[PBE+D3(BJ)] ordered AlSe₀.₅S₀.₅ (P2₁/m): volume = 23.1 Å³ per atom
[AM05] Ag2PbGeTe4 (Ama2), -2.4% biaxial strain in the (001) plane: volume = 30.0 Å³ per atom